When the aqueous cleavage of the Ga-As bond of Ga(OH)2(H2O)-AsH2 (a cluster model of GaAs) by acid hydrolysis with H3O⁺ (no further explicit waters, etchant at 1 mol/L, hydrolysis) is calculated with ωB97M-V/SMD//B3LYP-D4 (remark: this method missed its lab check; includes the metal's uptake of water; the metal may hold too few waters; with so few waters the separated reactants lie too high, so the etchant seems too reactive), the relative electronic energy of the pre-reactive complex (separated reactants set to zero) is -107.4 kJ mol⁻¹, the electronic energy of the first transition state relative to the separated reactants (H transfer) is -11.4 kJ/mol, the electronic energy of the intermediate relative to the separated reactants (with the bond whole and no new group other than water on the metal) is -77.2 kJ/mol, the electronic energy of TS2 (Ga-As bond cleavage) relative to the separated reactants is -62.4 kJ mol⁻¹ and the ΔEel(separated reactants → product complex) is -65.0 kJ mol⁻¹.

When the aqueous cleavage of the Si-O bond of Si(OH)2-O in the ring Si(OH)2O(SiH2O)3 (a cluster model of SiO2) by H3PO4 (plus 3 explicit H2O, etchant conc. 1 M, proceeding associatively) is calculated with ωB97M-V/SMD//B3LYP-D4 (remark: this method missed its lab check), the relative electronic energy of the pre-reactive complex (separated reactants set to zero) is -47.6 kJ mol⁻¹, the ΔE_elec of TS1 (Si-O formation) vs. separated reactants is -18.6 kJ mol⁻¹, the electronic energy ΔE of the first intermediate (an adduct) with the separated reactants as zero is -25.1 kJ mol⁻¹, the TS2 electronic energy (H transfer, vs. free reactants) is -2.4 kJ mol⁻¹, the INT2 (adduct) electronic energy relative to infinitely separated reactants is -15.8 kJ mol⁻¹ and the electronic energy ΔE of the third TS (rupture of the Si–O bond) measured from the isolated reactants is -14.6 kJ mol⁻¹.

When hydrolytic cleavage of the silicon–oxygen bond of the SiO2 model compound Si(OSiH3)2(OH)-OSiH3 facilitated by aqueous H2SO4 (microsolvated by 3 additional H2O, c(preassociated etchant) = 1 mol/L, associative path) is calculated with ωB97M-V/SMD//B3LYP-D4 (remark: this method missed its lab check), the relative electronic energy of the pre-reactive complex (separated reactants set to zero) is -38.4 kJ mol⁻¹, the ΔE_elec of TS1 (Si-O formation) vs. separated reactants is -4.8 kJ mol⁻¹, the electronic energy ΔE of the first intermediate (an adduct) with the separated reactants as zero is -8.7 kJ mol⁻¹, the TS2 electronic energy (H transfer, vs. free reactants) is 4.0 kJ mol⁻¹, the INT2 (adduct) electronic energy relative to infinitely separated reactants is 0.1 kJ mol⁻¹ and the ΔEel(TS3, Si–O cleavage + H transfer) vs. separated reactants is 9.5 kJ mol⁻¹.

When the oxidation of the Si–H bond in the silicon cluster model SiH2(SiH3)–H by HO2⁻ in aqueous solution (microsolvated by 3 additional H2O, c(etchant) = 1 mol/L, oxidation in multiple steps) is calculated with ωB97M-V/SMD//B3LYP-D4 (remark: this method missed its lab check), the relative electronic energy of the pre-reactive complex (separated reactants set to zero) is -24.0 kJ mol⁻¹, the ΔE_elec of TS1 (Si-O formation) vs. separated reactants is -24.6 kJ mol⁻¹, the electronic energy of INT (adduct) relative to infinitely separated reactants is -31.4 kJ mol⁻¹, the electronic energy of the second transition state relative to the separated reactants (H-O forms, Si-H breaks, O-O breaks and H transfer) is 36.0 kJ/mol and the ΔEel(separated reactants → product complex) is -469.6 kJ mol⁻¹.

We ran ωB97M-V/SMD//B3LYP-D4 on the aqueous cleavage of the Si-O bond of Si(CH3)3-OSi(OH)3 (a cluster model of a silylated oxide or low-k film) by H2SO4 (direct reaction with 1 M pre-associated etchant without forming an adduct, 3 extra explicit solvent waters) (remark: this method missed its lab check) and found that its relative electronic energy of the pre-reactive complex (separated reactants set to zero) is -55.8 kJ mol⁻¹, its electronic energy of the transition state relative to the separated reactants (Si-O forms, Si-O breaks and 2 H transfers) is 27.2 kJ/mol and its ΔEel(separated reactants → product complex) is -44.1 kJ mol⁻¹.

We ran ωB97M-V/SMD//B3LYP-D4 on In-O bond breaking by H2O in the water-solvated InF2(H2O)-OIn(OH)2(H2O) cluster model of In2O3 (3 extra explicit H2O, pure water, hydrolysis reaction) (remark: this method missed its lab check; includes the metal's uptake of water; the metal may hold too few waters; forms with a further bridge, which can be much lower, were left out) and found that its relative electronic energy of the pre-reactive complex (separated reactants set to zero) is -129.4 kJ mol⁻¹, its ΔE_elec(TS, In–O cleavage) vs. separated reactants is -74.6 kJ mol⁻¹ and its ΔEel(separated reactants → product complex) is -105.9 kJ mol⁻¹.

We ran ωB97M-V/SMD//B3LYP-D4 on the aqueous cleavage of the Si-Ge bond of SiH2(GeH3)-GeH3 (a cluster model of SiGe) by acid hydrolysis with H3O⁺ (3 further explicit waters, etchant at 1 mol/L, direct path with no adduct) (remark: this method missed its lab check; probably too high, as the hydronium must stay beside the bond) and found that its relative electronic energy of the pre-reactive complex (separated reactants set to zero) is -24.2 kJ mol⁻¹, its electronic energy of the transition state relative to the separated reactants (Si-O forms, Si-Ge breaks and 2 H transfers) is 107.1 kJ/mol and its ΔEel(separated reactants → product complex) is -61.5 kJ mol⁻¹.

When Si-Si scission by H3PO4(aq) (Si model cluster: SiH(SiH3)(OH)-SiH3) (explicit solvation by 3 extra waters, 1 molar etchant, direct channel, not via an adduct) is calculated with ωB97M-V/SMD//B3LYP-D4 (remark: this method missed its lab check), the relative electronic energy of the pre-reactive complex (separated reactants set to zero) is -39.3 kJ mol⁻¹, the electronic energy of the transition state relative to the separated reactants (Si-O forms, Si-Si breaks and 2 H transfers) is 41.2 kJ/mol and the ΔEel(separated reactants → product complex) is -135.7 kJ mol⁻¹.

When Si-O bond breaking by F⁻(aq) in SiO2 modeled as a Si(OSiH3)2(OH)-OSiH3 cluster (plus 3 explicit H2O, etchant conc. 1 M, proceeding associatively) is calculated with ωB97M-V/SMD//B3LYP-D4 (remark: this method missed its lab check), the relative electronic energy of the pre-reactive complex (separated reactants set to zero) is -55.2 kJ mol⁻¹, the ΔE_elec of TS1 (Si-F formation) vs. separated reactants is -49.2 kJ mol⁻¹, the electronic energy of INT (adduct) relative to infinitely separated reactants is -62.1 kJ mol⁻¹, the electronic energy of TS2 (Si-O bond cleavage) relative to the separated reactants is -10.1 kJ mol⁻¹ and the ΔEel(separated reactants → product complex) is -41.6 kJ mol⁻¹.

When the aqueous cleavage of the Si-O bond of Si(C2H5)(OH)2-OSiH3 (a cluster model of a low-k film or a silane's monolayer) by acid hydrolysis with H3O⁺ (plus 3 explicit H2O, etchant conc. 1 M, proceeding associatively) is calculated with ωB97M-V/SMD//B3LYP-D4 (remark: this method missed its lab check; probably too high, as the hydronium must stay beside the bond), the relative electronic energy of the pre-reactive complex (separated reactants set to zero) is -39.7 kJ mol⁻¹, the electronic energy of the first saddle point (Si–O bond making with 2 H transfers) relative to the separated-reactant asymptote is 21.2 kJ mol⁻¹, the electronic energy of INT (adduct) relative to infinitely separated reactants is 18.6 kJ mol⁻¹, the relative electronic energy of transition state 2 (Si-O scission and H transfer, separated reactants as zero) is 26.0 kJ mol⁻¹ and the ΔEel(separated reactants → product complex) is -17.4 kJ mol⁻¹.

We ran ωB97M-V/SMD//B3LYP-D4 on Si–Si scission by H2O(l) at SiH(OH)-Si in a Si(100) cluster model (edge site, H-terminated Si10 cage) (direct pathway with no adduct intermediate, in pure water, 3 extra water molecules treated explicitly) (remark: this method missed its lab check) and found that its relative electronic energy of the pre-reactive complex (separated reactants set to zero) is -37.5 kJ mol⁻¹, its electronic energy of the first transition state relative to the separated reactants (Si-O forms, Si-Si breaks and 2 H transfers) is 32.2 kJ/mol, its Eel(INT, bond broken, new group on the center) − Eel(separated reactants) is 20.5 kJ mol⁻¹, its electronic energy change from the isolated reactants to transition state 2 (2 transfers of hydrogen) is 42.5 kJ mol⁻¹ and its ΔEel(separated reactants → product complex) is -107.8 kJ mol⁻¹.

We ran ωB97M-V/SMD//B3LYP-D4 on Sn-O bond breaking by F⁻(aq) in SnO2 modeled as a Sn(OH)3-OSn(OH)3 cluster (4 additional explicit water molecules, 1 M etchant, pathway in which the metal first binds the incoming group) (remark: this method missed its lab check; includes the metal's uptake of water; the metal may hold too few waters; forms with a further bridge, which can be much lower, were left out) and found that its relative electronic energy of the pre-reactive complex (separated reactants set to zero) is -169.2 kJ mol⁻¹, its electronic energy of the first saddle point (Sn–F bond making with 2 H transfers) relative to the separated-reactant asymptote is -118.2 kJ mol⁻¹, its ΔEel(INT1, bond intact, new non-aqua ligand on the metal) vs. separated reactants is -153.3 kJ mol⁻¹, its electronic energy change from the isolated reactants to transition state 2 (2 transfers of hydrogen) is -144.2 kJ mol⁻¹, its IM2 electronic energy vs. isolated reactants (non-water ligand added to metal, target bond unbroken) is -200.4 kJ mol⁻¹ and its electronic energy ΔE of the third TS (rupture of the Sn–O bond) measured from the isolated reactants is -152.8 kJ mol⁻¹.